Compound; Symmetry; Theory; Isochoric specific heat at 298 K [J/(g K)]
rhombohedral Sn2(SO4)3; #148; r²SCAN+rVV10; 0.522